Compound, Symmetry, System, Method, Remark, Magnetic moment [μB/atom], observed
AlB2-type MnB2, -, -0.75% uniaxial strain along [1-100], LDA, -, 0.00, "unstrained MnB2 (AlB2 type, P6/mmm): saturation moment per atom = 0.0633 μB"
Ba2MnTeO6, Fm-3m, -, HSE12s, not the ground state, 0.50, -
FePdPt2, P4/mmm, -, r2SCAN, -, 1.16, -
Cu2SiO4, I-42d, -0.8% biaxial strain in the (001) plane, MS-B86bl, -, 0.29, -